compound	system	method	shortest Bi-Bi distance within the cluster [Å]	shortest distance to a surface H atom [Å]	net Bader charge on the cluster [e]	net Hirshfeld spin moment on the cluster [μB]	adhesion energy against the free cluster frozen in this shape (positive if bound) [eV]
Bi_4/4H-SiC(0001) with each topmost Si atom capped by one H	lowest-energy 2D structure, lying flat	r2SCAN+rVV10	2.93	3.19	0.07	0.0	0.52